Calculated properties

- FeW3(PO4)6 (P1): r2SCAN+U net magnetic moment μ 0.1 μ_B/atom
- C$_{8}$H$_{34}$Al$_{2}$N$_{6}$O$_{16}$P$_{4}$ (P$\bar{1}$, #2): r2SCAN+rVV10 C 2p orbital occupancy per atom 3.0, occupied C 2p band centre relative to the VBM -4.67 eV, P 3p orbital occupancy per atom 1.1, occupied P 3p band centre relative to the VBM -4.77 eV, O 2p orbital occupancy per atom 5.1, occupied O 2p band centre relative to the VBM -2.49 eV